Task: estimate the HSE06 at r²SCAN's lattice result for Ga on Zn's site next to interstitial O in InGaZnO4 in P2/m (Ga and Zn ordered in rows, charge -1, C1 symmetry) (remark: further local modes may be missing).
Answer: average O–Ga bond length over 2 bonds to the defect O 1.806 angstrom